We ran DFT (LDA) on a substitutional lead impurity at the titanium site (Pb(Ti)) (6-fold site) in titanium aluminium carbide 312 MAX phase (1 in 24) and found that its average DOS within approximately ±0.4 eV of the Fermi level is 0.319 states/eV per atom.
We ran rev-vdW-DF2 on a substitutional strontium impurity at the barium site (Sr(Ba)) (site 1 of 2) in barium hafnium indium oxide Ba3Hf2InO9 (P-3m1) (1 in 6) and found that its average DOS within approximately ±0.4 eV of the Fermi level is 0.714 states/eV per atom.
We ran DFT-PBEsol on a substitutional cobalt impurity at the copper site (Co(Cu)) in PdCu2In intermetallic (P4/mmm) (1 in 16) and found that its average DOS within approximately ±0.4 eV of the Fermi level is 0.396 states/eV per atom, its spin polarization near the Fermi level is -7.75 %, its cell spin magnetic moment is 0.602 μ_B and its maximum spin magnetic moment on a single atom is 0.706 μ_B.
When a neutral strontium monovacancy (V(Sr)) in SrCaCuGe2Si (Fmmm) (24-atom cell) is calculated with DFT-r2SCAN, the average DOS within approximately ±0.4 eV of the Fermi level is 0.297 states/eV per atom.
We ran DFT-r2SCAN on Sn substituting for Bi in AuInBi (C2/m) (1 in 8) and found that its average DOS within approximately ±0.4 eV of the Fermi level is 0.361 states/eV per atom.
We ran DFT-PBEsol on Mg3Au2In intermetallic (Pmc2_1) and found that its average DOS within approximately ±0.4 eV of the Fermi level is 0.291 states/eV per atom.
When Ca substituting for Pt in WPt2 (Immm) (5.56% Ca) is calculated with DFT (LDA), the average DOS within approximately ±0.4 eV of the Fermi level is 0.598 states/eV per atom.
When the radium chromium sulfide RaCrS2 (P4/nmm) is calculated with DFT-r2SCAN, the average DOS within approximately ±0.4 eV of the Fermi level is 0.173 states/eV per atom, the spin polarization near the Fermi level is 98.09 % and the maximum spin magnetic moment on a single atom is 3.656 μ_B.